Computed values

Formula  Symmetry  System  Method  Remark  Result
Ag2MgGeSe4  I-4  -  r2SCAN+rVV10 and r2SCAN  -  largest longitudinal e 0.39 C/m²; size of hydrostatic d 0.0 pC/N
AgHfO(PO4)  C2/c  -  DFT (r2SCAN)  -  vibrational free energy (50 K) 76 meV/atom; vibrational free energy (100 K) 73 meV/atom; vibrational free energy (200 K) 60 meV/atom; vibrational free energy (298 K) 41 meV/atom; vibrational free energy (600 K) -53 meV/atom; vibrational free energy (1000 K) -231 meV/atom
SrFe2O4  P21/m  -  r2SCAN+U  -  rms displacement along one axis at 298 K (Sr) 0.076 Å; rms displacement along one axis at 298 K (Fe) 0.067 Å; rms displacement along one axis at 298 K (O) 0.075 Å
Sr2(CN2)Cl2  C2/m  holes  HSE06 + spin-orbit coupling  -  highest power factor over relaxation time (300 K) 21 ×10¹⁰ W/(m K² s); highest power factor over relaxation time (600 K) 31 ×10¹⁰ W/(m K² s); highest power factor over relaxation time (900 K) 31 ×10¹⁰ W/(m K² s)
SrCa3V4O12  Pm  -  r2SCAN+U and HSE06  -  highest polar longitudinal frequency 834 cm-1
TeSe5  C2  temp. 600 K  r2SCAN+rVV10  -  lattice thermal conductivity 0.80 W/(m K); isotopically pure lattice thermal conductivity 0.81 W/(m K); lattice thermal conductivity in 100 nm grains 0.71 W/(m K); lattice thermal diffusivity 0.55 mm²/s; isochoric heat capacity 1.47 MJ/(m³ K); heat capacity weighted anharmonic linewidth percent of frequency 6.5
Na6PbO5  I4mm  at 300 K  DFT (r2SCAN)  -  frequency below which heat is carried (50%) 56 cm-1; frequency below which heat is carried (90%) 191 cm-1
SrMg2CrN4  Pmn21  holes  HSE06 + spin-orbit coupling  -  Seebeck coefficient at 900 K (doping 1e+18 per cm³) 795 μV/K; Seebeck coefficient at 900 K (doping 1e+19 per cm³) 597 μV/K; Seebeck coefficient at 900 K (doping 1e+20 per cm³) 400 μV/K; Seebeck coefficient at 900 K (doping 1e+21 per cm³) 215 μV/K
Zr10Ge6C  P-31m  -  DFT (r2SCAN)  -  plasma energy 2.3 eV; root mean square Fermi speed 0.30 ×10⁶ m/s; states of both spins at Fermi level 0.43 per eV per atom; electron phonon coupling lambda 0.37; transport electron phonon coupling 0.39; phonon energy below which half of the transport coupling lies 16 meV
NaSnP  P63mc  -  HSE06 + spin-orbit coupling  -  undoped Seebeck coefficient (a, 600 K) -852 μV/K; undoped Seebeck coefficient (a, 900 K) -588 μV/K; undoped Seebeck coefficient (c, 600 K) 502 μV/K; undoped Seebeck coefficient (c, 900 K) 343 μV/K
Ba2AlSbSe5  Cmc21  -  r2SCAN and r2SCAN+rVV10  signs depend on the cell's orientation  electrons' part of the Pockels coefficient (r51) -0.72 pm/V; electrons' part of the Pockels coefficient (r23) -0.67 pm/V; electrons' part of the Pockels coefficient (r33) -0.70 pm/V; electrons' part of the Pockels coefficient (r13) -0.56 pm/V; electrons' part of the Pockels coefficient (r42) -0.70 pm/V
Ca3Ga2As4  Pnnm  n-type conduction  HSE06 + spin-orbit coupling  -  highest power factor over relaxation time (300 K) 12 ×10¹⁰ W/(m K² s); highest power factor over relaxation time (600 K) 26 ×10¹⁰ W/(m K² s); highest power factor over relaxation time (900 K) 39 ×10¹⁰ W/(m K² s)